| Compound | Symmetry | System | Method | EA [eV] |
|---|---|---|---|---|
| Ag1 Mg1 P1 | F4̄3m, No. 216 | (110) surface plane, 10.7 Å slab | TASK | 2.86 |